Simulation summary

According to HSE06, PdTlF6 in P-1 has a calculated electronic band gap of 2.31 eV.

According to r2SCAN, Ni2CoSc3 in Cmmm has a calculated electronic band gap of 0.00 eV.

At the HSE06 level, YScAu6 in Pmm2 shows a calculated electronic band gap of 0.00 eV.

At the r2SCAN level, Sn2WTi8 in Immm shows a calculated electronic band gap of 0.00 eV.